According to PBE0-D3(BJ)//ωB97X-D3(BJ), electron-impact ion-pair formation from gas-phase PtOF2 giving PtF2⁺ and O⁻ (remark: not checked against measurements) has a thermodynamic threshold energy at 0 K of 12.42 eV.

According to ωB97M-V//ωB97X-D3(BJ), dissociative electron capture by AsO(OH)2 in the gas phase giving AsO(OH) + OH⁻ (remark: not checked against measurements) has a thermodynamic threshold energy at 0 K of -0.21 eV.

At the r2SCAN-D4//ωB97X-D3(BJ) level, the gas-phase dissociative electron attachment e⁻ + Hf(tBu)(OMe)3 → Hf(tBu)(OMe)2⁻ + OCH3 (remark: not checked against measurements) shows a thermodynamic threshold energy at 0 K of 4.93 eV.

According to r2SCAN-D4//ωB97X-D3(BJ), the gas-phase dissociative electron attachment e⁻ + Ir(hfac)(C2H4) → Ir(hfac)⁻ + C2H4 (hfac: hexafluoroacetylacetonato) (remark: not checked against measurements) has a thermodynamic threshold energy at 0 K of 0.72 eV.

According to B2GP-PLYP-D3(BJ)//ωB97X-D3(BJ), the gas-phase ion-pair formation e⁻ + Ru(EtCp)Me(CO)2 → Ru(EtCp)Me(CO)⁻ + CO⁺ + e⁻ (remark: not checked against measurements) has a thermodynamic threshold energy at 0 K of 14.98 eV.

At the ωB97M-V//ωB97X-D3(BJ) level, the gas-phase dissociative electron attachment e⁻ + PhEt → CH2Ph⁻ + CH3 (parent molecule: ethylbenzene) (remark: not checked against measurements) shows a thermodynamic threshold energy at 0 K of 2.46 eV.

At the r2SCAN-D4//ωB97X-D3(BJ) level, the gas-phase ion-pair formation e⁻ + InCpMe2 → InCpMe⁺ + CH3⁻ + e⁻ (remark: not checked against measurements) shows a thermodynamic threshold energy at 0 K of 8.34 eV.

At the ωB97M-V//ωB97X-D3(BJ) level, the dipolar dissociation (DD) channel e⁻ + B(CF3)Cl2 → [CF3]⁻ + [BCl2]⁺ + e⁻ (gas phase) (remark: not checked against measurements) shows a thermodynamic threshold energy at 0 K of 9.78 eV.

At the PBE0-D3(BJ)//ωB97X-D3(BJ) level, the gas-phase dissociative electron attachment e⁻ + SnMe3Ph → SnMe3⁻ + Ph (remark: not checked against measurements) shows a thermodynamic threshold energy at 0 K of 1.82 eV.

According to ωB97M-V//ωB97X-D3(BJ), the gas-phase dissociative electron attachment e⁻ + Zn(NHtBu) → Zn + NHtBu⁻ (remark: not checked against measurements) has a thermodynamic threshold energy at 0 K of 0.00 eV.

According to ωB97M-V//ωB97X-D3(BJ), the dissociative (e,2e) reaction of gas-phase SiF2Br2 leading to neutral SiFBr2 and the F⁺ ion (remark: not checked against measurements) has a thermodynamic threshold energy at 0 K of 24.07 eV.

According to CCSD(T)//ωB97X-D3(BJ), the gas-phase dissociative ionization e⁻ + Mo(C2H4) → Mo + C2H4⁺ + 2 e⁻ (remark: not checked against measurements) has a thermodynamic threshold energy at 0 K of 11.19 eV.

According to B2GP-PLYP-D3(BJ)//ωB97X-D3(BJ), the dissociative (e,2e) reaction of gas-phase PbOCl leading to neutral PbO and the Cl⁺ ion (remark: not checked against measurements) has a thermodynamic threshold energy at 0 K of 14.50 eV.

According to ωB97M-V//ωB97X-D3(BJ), the gas-phase dissociative ionization e⁻ + AlHCl2 → AlCl2 + H⁺ + 2 e⁻ (remark: not checked against measurements) has a thermodynamic threshold energy at 0 K of 17.07 eV.

According to PBE0-D3(BJ)//ωB97X-D3(BJ), the gas-phase dissociative ionization e⁻ + WOCl4(SMe2) → WOCl3(SMe2) + Cl⁺ + 2 e⁻ (remark: not checked against measurements) has a thermodynamic threshold energy at 0 K of 15.36 eV.

At the B2GP-PLYP-D3(BJ)//ωB97X-D3(BJ) level, the gas-phase dissociative ionization e⁻ + Nb(vinyl)F4 → Nb(vinyl)F3 + F⁺ + 2 e⁻ (remark: not checked against measurements) shows a thermodynamic threshold energy at 0 K of 22.73 eV.

At the B2GP-PLYP-D3(BJ)//ωB97X-D3(BJ) level, the dissociative (e,2e) reaction of gas-phase RuCl3Br leading to neutral RuCl3 and the Br⁺ ion (remark: not checked against measurements; a ground state's spin is unsure) shows a thermodynamic threshold energy at 0 K of 13.90 eV.

According to B2GP-PLYP-D3(BJ)//ωB97X-D3(BJ), the gas-phase ion-pair formation e⁻ + Zn(EtCp)2 → Zn(EtCp)⁺ + EtCp⁻ + e⁻ (remark: not checked against measurements) has a thermodynamic threshold energy at 0 K of 8.23 eV.

According to CCSD(T)//ωB97X-D3(BJ), the gas-phase dissociative ionization e⁻ + SiMe(NH2) → Si(NH2) + CH3⁺ + 2 e⁻ (remark: not checked against measurements) has a thermodynamic threshold energy at 0 K of 12.90 eV.

At the r2SCAN-D4//ωB97X-D3(BJ) level, the gas-phase dissociative ionization e⁻ + MoO2(acac) → MoO(acac)⁺ + O + 2 e⁻ (acac: acetylacetonato) (remark: not checked against measurements) shows a thermodynamic threshold energy at 0 K of 13.19 eV.

At the ωB97M-V//ωB97X-D3(BJ) level, the gas-phase dissociative electron attachment e⁻ + Ta(O)Me → TaO + CH3⁻ (remark: not checked against measurements; spin-contaminated) shows a thermodynamic threshold energy at 0 K of 2.55 eV.

At the ωB97M-V//ωB97X-D3(BJ) level, the dipolar dissociation (DD) channel e⁻ + Ni(PF3)2 → [PF3]⁻ + [Ni(PF3)]⁺ + e⁻ (gas phase) (remark: not checked against measurements; the double hybrid and the other functionals disagree) shows a thermodynamic threshold energy at 0 K of 8.91 eV.

According to ωB97M-V//ωB97X-D3(BJ), the gas-phase dissociative ionization e⁻ + RuCpMe(CO) → RuCpMe + CO⁺ + 2 e⁻ (remark: not checked against measurements) has a thermodynamic threshold energy at 0 K of 15.97 eV.

According to ωB97M-V//ωB97X-D3(BJ), the gas-phase ion-pair formation e⁻ + OsMe → Os⁺ + CH3⁻ + e⁻ (remark: not checked against measurements) has a thermodynamic threshold energy at 0 K of 10.91 eV.

According to ωB97M-V//ωB97X-D3(BJ), the gas-phase dissociative electron attachment e⁻ + MoCl2(NH2) → MoCl2⁻ + NH2 (remark: not checked against measurements) has a thermodynamic threshold energy at 0 K of 1.28 eV.

At the PBE0-D3(BJ)//ωB97X-D3(BJ) level, the gas-phase dissociative ionization e⁻ + SbO2Br → SbO2 + Br⁺ + 2 e⁻ (remark: not checked against measurements) shows a thermodynamic threshold energy at 0 K of 13.77 eV.

At the PBE0-D3(BJ)//ωB97X-D3(BJ) level, the gas-phase dissociative electron attachment e⁻ + PH2Ph → PH2 + Ph⁻ (remark: not checked against measurements) shows a thermodynamic threshold energy at 0 K of 2.49 eV.

According to ωB97M-V//ωB97X-D3(BJ), the gas-phase dissociative electron attachment e⁻ + ZnH(hmds) → Zn(hmds)⁻ + H (hmds: bis(trimethylsilyl)amido) (remark: not checked against measurements) has a thermodynamic threshold energy at 0 K of 1.72 eV.

At the PBE0-D3(BJ)//ωB97X-D3(BJ) level, F atom elimination from PF5 upon gas-phase electron capture to leave the PF4⁻ anion (remark: not checked against measurements) shows a thermodynamic threshold energy at 0 K of 2.49 eV.

At the PBE0-D3(BJ)//ωB97X-D3(BJ) level, dissociative ionization of gaseous Mo(CO)5(PH3) by electron impact to give Mo(CO)5 + PH3⁺ + 2 e⁻ (remark: not checked against measurements) shows a thermodynamic threshold energy at 0 K of 11.20 eV.

At the r2SCAN-D4//ωB97X-D3(BJ) level, dissociative ionization of gaseous Co(NH2)2 by electron impact to give Co(NH2) + NH2⁺ + 2 e⁻ (remark: not checked against measurements) shows a thermodynamic threshold energy at 0 K of 14.53 eV.

At the PBE0-D3(BJ)//ωB97X-D3(BJ) level, the EI fragmentation SO + e⁻ → O⁺ + S + 2e⁻ in the gas phase (remark: not checked against measurements) shows a thermodynamic threshold energy at 0 K of 19.23 eV.